DFT results

formula; space group; case; method; result
Ba2AuP; Cmcm; (111) surface; r2SCAN+rVV10; surface energy per unit area 0.59 J/m^2
Te2S; C2; -; r²SCAN; "density 4.96 g/cm3; energy relative to competing phases 28 meV per atom; cohesive energy Ec 2.47 eV per atom"
AlTi4Si2N8; No. 166; -; r²SCAN; net magnetic moment μ 0.00 μB/atom
Tl2PdSe2; No. 55; -; HSE; theoretical electronic band gap 0.33 eV
ordered CdAs0.5P0.5; No. 29; -; HSE; volume per atom 22.8 Å³/atom
NdTiNbO6; No. 143; -; r2SCANh; formation enthalpy -3.37 eV per atom
Ba3InN3; P63/m; -; r²SCAN; volume per atom 24.1 Å³/atom
MgTiSb2O8; Immm; temperature: 300, grain: 20; HSE; HSE06 lattice thermal conductivity κ_lat in the c direction at 300 K from the phonon Boltzmann equation 26.63 W/(m K)
VCo; Pm-3m; -; r²SCAN; formation enthalpy -0.15 eV per atom
ScZrTa2N4; No. 164; -; r²SCAN; "shear modulus 166 GPa; elastic modulus (E) 420 GPa"
Y3C2; No. 164; -; GGA-PBEsol; "phonon-limited resistivity along the most conductive direction at 300 K 34.52 μΩ cm; ratio of the largest to the smallest principal resistivity 6.28; phonon-limited electrical resistivity at 77 K from the Ziman formula 6.32 μΩ cm; phonon-limited (1/ρ)(dρ/dT) at T = 300 K 0.399 % per K; Drude scattering time τ at 300 K 20.5 fs; Drude plasma frequency ωp from PBEsol 2.23 eV"
BaIr2Sn2; No. 129; -; r²SCAN; "density 10.84 g/cm3; cohesive energy Ec 5.04 eV per atom; density of states at the Fermi level 0.527 per eV per atom"
PbW2Re2O12; Fmmm; -; r²SCAN; "density 8.43 g/cm3; energy relative to competing phases 56 meV per atom; cohesive energy Ec 5.93 eV per atom; density of states at the Fermi level 0.26 per eV per atom"
Mn2Ge; Pnma; -; r²SCAN; net magnetic moment μ 0.00 μB/atom
KNa3Ta4Si8O28; No. 1; -; r²SCAN; volume per atom 13.7 Å³/atom
Cu3TiTa3O11; No. 5; -; r2SCAN+U; incompressibility 204 GPa
HgTa2O6; No. 62; -; r²SCAN; "density 9.14 g/cm3; cohesive energy Ec 6.21 eV per atom"
CaCo2O4; P21/m; -; HSE; theoretical Eg^dir 4.16 eV
MgBeSe2; No. 115; -; r2SCAN+rVV10; formation enthalpy -1.12 eV per atom
Cs6Sr2Si2S8IBr; P21; -; r²SCAN; "shear modulus 7 GPa; elastic modulus (E) 18 GPa"
PtSnO4; No. 109; -; r²SCAN; "shear modulus 86.2 GPa; elastic modulus (E) 230 GPa"
BaPtAl; P63/mmc; -; vdW-DF3-opt2; net magnetic moment μ 0.00 μB/atom
Na2VHO2; C2/m; -; r2SCAN+U; net magnetic moment μ 0.00 μB/atom
Pd5SnGe2; No. 140; -; r²SCAN; "transport spin polarisation Pt (negative for minority spin) 0.00 %; lowest plasma frequency ωp along any direction 3.72 eV; intraband plasma frequency maximised over crystal directions 4.88 eV; resistivity–mean free path product 18.6 10⁻¹⁶ Ω m²; ρλ along the best axis 13.7 10⁻¹⁶ Ω m²; resistivity–mean free path product along the least favorable axis 22.8 10⁻¹⁶ Ω m²"